DFT results

At the r2SCAN meta-GGA level, cubic Ag₂SeO₄ (silver selenate) (space group Fd-3m, #227) shows a shear modulus of 11 GPa and a modulus of elasticity of 30 GPa.
According to r²SCAN+U, Mn2VO5 (space group C2/c) has a shear modulus of 55 GPa and a modulus of elasticity of 142 GPa.
According to r2SCAN meta-GGA, orthorhombic LuFe₂GeC (space group Cmcm, #63) has a shear modulus of 77 GPa and a modulus of elasticity of 195 GPa.
At the r²SCAN+rVV10 level, RbCdAs (space group P4/nmm) shows a shear modulus of 16 GPa and a modulus of elasticity of 40 GPa.